## Zr<sub>10</sub>Bi<sub>3</sub>Sb<sub>3</sub> (P-62m, No. 189)
r2SCAN results
mean atoms-in-molecules (AIM) charge on Zr: 0.98 e
mean atoms-in-molecules (AIM) charge on Bi: -1.54 e
mean atoms-in-molecules (AIM) charge on Sb: -1.71 e

## Pd<sub>3</sub>Pt<sub>2</sub>Ag (P4/mmm, No. 123)
r2SCAN results
mean atoms-in-molecules (AIM) charge on Pd: 0.05 e
mean atoms-in-molecules (AIM) charge on Pt: -0.13 e
mean atoms-in-molecules (AIM) charge on Ag: 0.12 e

## BaBi7Ti6O24 (P1)
r2SCAN results
mean atoms-in-molecules (AIM) charge on Ba: 1.59 e
mean atoms-in-molecules (AIM) charge on Bi: 2.01 e
mean atoms-in-molecules (AIM) charge on Ti: 2.30 e
mean atoms-in-molecules (AIM) charge on O: -1.23 e

## ZnNiP<sub>2</sub>O<sub>7</sub> (P2<sub>1</sub>/c, No. 14)
r2SCAN+U results
mean atoms-in-molecules (AIM) charge on Zn: 1.45 e
mean atoms-in-molecules (AIM) charge on Ni: 1.45 e
mean atoms-in-molecules (AIM) charge on P: 3.89 e
mean atoms-in-molecules (AIM) charge on O: -1.53 e

## SrYbZn<sub>2</sub>O<sub>2</sub>S<sub>2</sub> (P3m1, No. 156)
r2SCAN results
mean atoms-in-molecules (AIM) charge on Sr: 1.55 e
mean atoms-in-molecules (AIM) charge on Yb: 1.63 e
mean atoms-in-molecules (AIM) charge on Zn: 1.01 e
mean atoms-in-molecules (AIM) charge on O: -1.42 e
mean atoms-in-molecules (AIM) charge on S: -1.19 e

## Sc4NiCu2Ag (R-3m)
r2SCAN results
mean atoms-in-molecules (AIM) charge on Sc: 1.50 e
mean atoms-in-molecules (AIM) charge on Ni: -1.80 e
mean atoms-in-molecules (AIM) charge on Cu: -1.36 e
mean atoms-in-molecules (AIM) charge on Ag: -1.48 e

## PdPt<sub>4</sub>Ag (P4/mmm, No. 123)
r2SCAN results
mean atoms-in-molecules (AIM) charge on Pd: 0.14 e
mean atoms-in-molecules (AIM) charge on Pt: -0.10 e
mean atoms-in-molecules (AIM) charge on Ag: 0.24 e

## Pd<sub>5</sub>Pt<sub>2</sub>Cu (Immm, No. 71)
r2SCAN results
mean atoms-in-molecules (AIM) charge on Pd: 0.02 e
mean atoms-in-molecules (AIM) charge on Pt: -0.22 e
mean atoms-in-molecules (AIM) charge on Cu: 0.36 e

## RhCu<sub>3</sub> (Pm-3m, No. 221)
r2SCAN results
mean atoms-in-molecules (AIM) charge on Rh: -0.38 e
mean atoms-in-molecules (AIM) charge on Cu: 0.13 e

## Pb<sub>2</sub>HgO<sub>2</sub>Br<sub>2</sub> (C2/m, No. 12)
r2SCAN+rVV10 results
mean atoms-in-molecules (AIM) charge on Pb: 1.33 e
mean atoms-in-molecules (AIM) charge on Hg: 0.90 e
mean atoms-in-molecules (AIM) charge on O: -1.13 e
mean atoms-in-molecules (AIM) charge on Br: -0.65 e

## TiCo<sub>4</sub>Zn (F-43m, No. 216)
r2SCAN results
mean atoms-in-molecules (AIM) charge on Ti: 1.41 e
mean atoms-in-molecules (AIM) charge on Co: -0.38 e
mean atoms-in-molecules (AIM) charge on Zn: 0.11 e

## PbGaPuO<sub>5</sub> (C2/c, No. 15)
r2SCAN+U results
mean atoms-in-molecules (AIM) charge on Pb: 1.47 e
mean atoms-in-molecules (AIM) charge on Ga: 1.93 e
mean atoms-in-molecules (AIM) charge on Pu: 2.66 e
mean atoms-in-molecules (AIM) charge on O: -1.21 e

## Ti4In5Al2 (P2/m)
r2SCAN results
mean atoms-in-molecules (AIM) charge on Ti: 0.96 e
mean atoms-in-molecules (AIM) charge on In: -0.55 e
mean atoms-in-molecules (AIM) charge on Al: -0.55 e

## NiSiAsP<sub>2</sub> (Cm, No. 8)
r2SCAN results
mean atoms-in-molecules (AIM) charge on Ni: 0.06 e
mean atoms-in-molecules (AIM) charge on Si: 1.43 e
mean atoms-in-molecules (AIM) charge on As: 0.07 e
mean atoms-in-molecules (AIM) charge on P: -0.78 e

## DyAlO<sub>3</sub> perovskite
r2SCAN results
mean atoms-in-molecules (AIM) charge on Dy: 2.19 e
mean atoms-in-molecules (AIM) charge on Al: 2.59 e
mean atoms-in-molecules (AIM) charge on O: -1.60 e

## C<sub>10</sub>H<sub>20</sub>Cl<sub>2</sub>N<sub>2</sub>O<sub>2</sub>Si<sub>2</sub> (P2<sub>1</sub>/c, No. 14)
r2SCAN+rVV10 results
mean atoms-in-molecules (AIM) charge on N: -1.31 e
mean atoms-in-molecules (AIM) charge on H: 0.05 e
mean atoms-in-molecules (AIM) charge on Si: 2.93 e
mean atoms-in-molecules (AIM) charge on C: -0.01 e
mean atoms-in-molecules (AIM) charge on O: -1.31 e
mean atoms-in-molecules (AIM) charge on Cl: -0.79 e

## C<sub>19</sub>H<sub>17</sub>Cl<sub>2</sub>PPd (P-1, No. 2)
r2SCAN+rVV10 results
mean atoms-in-molecules (AIM) charge on Pd: 0.42 e
mean atoms-in-molecules (AIM) charge on C: -0.13 e
mean atoms-in-molecules (AIM) charge on P: 2.02 e
mean atoms-in-molecules (AIM) charge on H: 0.07 e
mean atoms-in-molecules (AIM) charge on Cl: -0.50 e

## Ca<sub>4</sub>PtZn<sub>3</sub> (Pmm2, No. 25)
r2SCAN results
mean atoms-in-molecules (AIM) charge on Ca: 1.32 e
mean atoms-in-molecules (AIM) charge on Pt: -1.94 e
mean atoms-in-molecules (AIM) charge on Zn: -1.12 e

## ZnCrO<sub>3</sub> (C2/c, No. 15)
r2SCAN+U results
mean atoms-in-molecules (AIM) charge on Zn: 1.36 e
mean atoms-in-molecules (AIM) charge on Cr: 2.07 e
mean atoms-in-molecules (AIM) charge on O: -1.14 e

## Mg<sub>2</sub>Rh (Pnma, No. 62)
r2SCAN results
mean atoms-in-molecules (AIM) charge on Mg: 1.51 e
mean atoms-in-molecules (AIM) charge on Rh: -3.02 e

## ErAl (Pbcm, No. 57)
r2SCAN results
mean atoms-in-molecules (AIM) charge on Er: 1.21 e
mean atoms-in-molecules (AIM) charge on Al: -1.21 e

## Mg5Au4 (P63/mcm)
r2SCAN results
mean atoms-in-molecules (AIM) charge on Mg: 1.58 e
mean atoms-in-molecules (AIM) charge on Au: -1.98 e

## Mg<sub>3</sub>Ag<sub>3</sub>Zn<sub>2</sub> (Immm, No. 71)
r2SCAN results
mean atoms-in-molecules (AIM) charge on Mg: 1.56 e
mean atoms-in-molecules (AIM) charge on Ag: -1.37 e
mean atoms-in-molecules (AIM) charge on Zn: -0.29 e

## C<sub>12</sub>H<sub>12</sub>Cl<sub>2</sub>GaN (P2<sub>1</sub>, No. 4)
r2SCAN+rVV10 results
mean atoms-in-molecules (AIM) charge on N: -1.15 e
mean atoms-in-molecules (AIM) charge on H: 0.06 e
mean atoms-in-molecules (AIM) charge on Ga: 1.53 e
mean atoms-in-molecules (AIM) charge on C: 0.01 e
mean atoms-in-molecules (AIM) charge on Cl: -0.63 e

## KCa2IO6 (Pmn21)
r2SCAN results
mean atoms-in-molecules (AIM) charge on K: 0.85 e
mean atoms-in-molecules (AIM) charge on Ca: 1.62 e
mean atoms-in-molecules (AIM) charge on I: 3.65 e
mean atoms-in-molecules (AIM) charge on O: -1.29 e

## C<sub>6</sub>H<sub>7</sub>BrO<sub>4</sub> (P2<sub>1</sub>, No. 4)
r2SCAN+rVV10 results
mean atoms-in-molecules (AIM) charge on C: 0.72 e
mean atoms-in-molecules (AIM) charge on H: 0.07 e
mean atoms-in-molecules (AIM) charge on O: -1.17 e
mean atoms-in-molecules (AIM) charge on Br: -0.14 e

## C14H12BBrN2O2 (C2/m)
r2SCAN+rVV10 results
mean atoms-in-molecules (AIM) charge on C: 0.10 e
mean atoms-in-molecules (AIM) charge on H: 0.17 e
mean atoms-in-molecules (AIM) charge on B: 2.30 e
mean atoms-in-molecules (AIM) charge on O: -1.47 e
mean atoms-in-molecules (AIM) charge on N: -1.32 e
mean atoms-in-molecules (AIM) charge on Br: -0.11 e

## BaPdF4 (Fddd)
r2SCAN results
mean atoms-in-molecules (AIM) charge on Ba: 1.74 e
mean atoms-in-molecules (AIM) charge on Pd: 1.15 e
mean atoms-in-molecules (AIM) charge on F: -0.72 e

## Y<sub>2</sub>MnIr<sub>4</sub>Ga<sub>3</sub> (P-4m2, No. 115)
r2SCAN results
mean atoms-in-molecules (AIM) charge on Y: 1.86 e
mean atoms-in-molecules (AIM) charge on Mn: 0.71 e
mean atoms-in-molecules (AIM) charge on Ir: -1.41 e
mean atoms-in-molecules (AIM) charge on Ga: 0.40 e

## VH<sub>2</sub> (I4/mmm, No. 139)
r2SCAN results
mean atoms-in-molecules (AIM) charge on V: 1.27 e
mean atoms-in-molecules (AIM) charge on H: -0.63 e

## Zr2NiSn (P21/m)
r2SCAN results
mean atoms-in-molecules (AIM) charge on Zr: 1.43 e
mean atoms-in-molecules (AIM) charge on Ni: -1.58 e
mean atoms-in-molecules (AIM) charge on Sn: -1.28 e

## BiSn2Te3 (Immm)
r2SCAN+rVV10 results
mean atoms-in-molecules (AIM) charge on Bi: 0.54 e
mean atoms-in-molecules (AIM) charge on Sn: 0.64 e
mean atoms-in-molecules (AIM) charge on Te: -0.60 e